Calculated properties

Ti$_{5}$WRu$_{6}$ (space group Immm, #71) | PET-OMat-S (machine-learned potential) | incompressibility 218 GPa
zinc gallate spinel, point defect $\mathrm{Ni_{Zn}}$, 1 of 4 replaced | PBEsol | substitution energy 2.67 eV
IrAl$_{2}$O$_{6}$ (space group P4$_{2}$/mnm, #136) | r²SCAN | density of states within about 0.4 eV of the Fermi energy 0.387 states/eV per atom
Ag2AuVS4 (space group I-42m), (100) surface, 5.5 Å film | PBEsol | average nearest-neighbor distance ⟨d$_{NN}$⟩ 2.232 Å | height difference between the highest and lowest nuclei in the film 6.144 Å | shortest interatomic distance 2.113 Å